Computed values

Fe3Ir (space group P4/mmm, #123) by r2SCAN meta-GGA → mean atomic volume 12.7 Å3/atom